First-principles data

[r²SCAN] Ni9YCa2 (R-3m, No. 166): mean Bader basin volume (Ca) = 12.3 Å³, mean Bader basin volume (Y) = 14.3 Å³, mean Bader basin volume (Ni) = 14.5 Å³